Computed values

| Compound | Symmetry | Theory | Density of states within about 0.4 eV of the Fermi energy [states/eV per atom] | Spin polarization near the Fermi level [%] | Maximum site-projected spin moment [μ_B] |
|---|---|---|---|---|---|
| NiPt$_{6}$W | P4/mmm | r²SCAN+rVV10 | 0.774 | -27.45 | 1.000 |